According to r2SCAN, CdMoN2 (P63/mmc) has a formation energy per atom of -0.18 eV/atom. At the PET-MAD-S 1.6 (machine-learned potential) level, tetragonal Cu<sub>2</sub>HgS<sub>4</sub>Ti (I-42m, tetragonal) shows a formation energy per atom of -0.74 eV/atom. According to PET-OMAD-S (machine-learned potential), rhombohedral CaCuGaPd (R3m, rhombohedral) (remark: without LO-TO splitting) has a top zone-centre optical mode of 218 cm^-1. At the PET-OMAD-S (machine-learned potential) level, orthorhombic AgIn<sub>2</sub>LaPt<sub>2</sub> (Cccm, orthorhombic) shows a formation energy per atom of -0.52 eV/atom. At the MACE-MPA-0 (machine-learned potential) level, Ba2LaFeO6 (Fm-3m) (remark: not the ground state) shows a lowest zone-center optical phonon frequency (negative if imaginary) of 25.94 cm^-1. According to GLLB-SC, chalcostibite CuSbS2 (Pnma) (at 8 GPa) has a calculated E<sub>gap</sub> of 1.59 eV. In experiments on CuSbS2 (Pnma) at ambient pressure, the band gap is 1.5 eV (approximate). According to PBEsol, tetragonal AgAu<sub>3</sub>Ti<sub>2</sub> (P4mm, tetragonal) has a density of states within about 0.2 eV of the Fermi energy of 0.615 states/eV per atom, a spin polarization near the Fermi level of 29.81 %, an elastic stiffness c11 of 174.1 GPa, an elastic stiffness c12 of 185.6 GPa, an elastic stiffness c13 of 119.8 GPa and an elastic stiffness c33 of 283.7 GPa. At the r2SCAN level, rhombohedral GeIn<sub>2</sub>MgO<sub>6</sub> (R-3, rhombohedral) shows a direction-averaged hole mass m<sub>h</sub> (harmonic mean) of 1.800 m0. At the r2SCAN level, orthorhombic As<sub>4</sub>Fe<sub>3</sub>IrRb<sub>2</sub> (C222, orthorhombic) (remark: doubtful) shows a density of states within about 0.4 eV of the Fermi energy of 0.517 states/eV per atom, a spin polarization near the Fermi level of -2.58 %, a largest normal-mode wavenumber at the simulation cell's Brillouin-zone center of 284.1 cm^-1, a maximum site-projected spin moment of 2.873 μB and a mixing enthalpy with respect to I4/mmm RbIr<sub>2</sub>As<sub>2</sub> and I4/mmm RbFe<sub>2</sub>As<sub>2</sub> of -58.31 meV per atom. At the PBEsol+DMFT level, monoclinic Al<sub>4</sub>Fe<sub>6</sub>HfMn (C2/m, monoclinic) shows a largest persistent d-electron local moment in the paramagnet of 2.521 μB and a largest instantaneous d-shell moment m<sub>inst</sub> of 2.951 μB. At the HSE06+D3(BJ) level, HfSe3 (P21/m) (+1.5% shear strain between [100] and [010]) shows a lowest zone-center optical phonon frequency (negative if imaginary) of 51.59 cm^-1. According to r2SCAN, GdGa3O6 (R3) has a CBM effective mass of 0.29 m0. According to HSE06, Pb2SiGe2C (P3m1) has an incompressibility of 63 GPa. At the PET-MAD-S 1.6 (machine-learned potential) level, orthorhombic AuSb<sub>2</sub>Sn (Cmmm, orthorhombic) shows a formation energy per atom of 0.03 eV/atom. According to PBEsol, tetragonal Cr<sub>8</sub>Mo (I4/mmm, tetragonal) (remark: without LO-TO splitting) has a top zone-centre optical mode of 359 cm^-1. According to r2SCAN, C54 Ge<sub>2</sub>Ti (ε = -1.5% along [001], all other strain components zero) has a ⟨d<sub>NN</sub>⟩ of 2.588 Å, a shortest Ti–neighbor distance in the first coordination shell of 2.588 Å and a distance from titanium to the furthest atom in its first coordination sphere of 2.915 Å. At the SevenNet-l3i5 (machine-learned potential) level, tetragonal Co<sub>2</sub>FeIn<sub>4</sub> (I4/mmm, tetragonal) shows a formation energy per atom of 0.12 eV/atom. At the r2SCAN level, monoclinic PdSe<sub>2</sub>Te<sub>3</sub> (P2/m, monoclinic) shows a density of states within about 0.4 eV of the Fermi energy of 0.373 states/eV per atom and a largest normal-mode wavenumber at the simulation cell's Brillouin-zone center of 199.4 cm^-1. According to LDA, rhombohedral CGe<sub>6</sub>Si (R3m, rhombohedral) has a density of states within about 0.2 eV of the Fermi energy of 0.062 states/eV per atom. According to HSE06, YZn3Al2 (P6/mmm) has an incompressibility of 70 GPa. According to r2SCAN, orthorhombic C<sub>2</sub>GeSi<sub>9</sub> (Pmm2, orthorhombic) has a formation energy per atom of 0.20 eV/atom. At the LAK level, cubic F<sub>6</sub>MnRb<sub>2</sub>V (Fm-3m, cubic) shows a maximum site-projected spin moment of 4.601 μB. According to HSE06, triclinic As<sub>3</sub>Cd<sub>2</sub>PPbSn (P1, triclinic) has a volume of 28.4 A^3/atom. At the RPA@r2SCAN level, cubic ReTa (Pm-3m, cubic) shows a formation energy per atom of -0.48 eV/atom.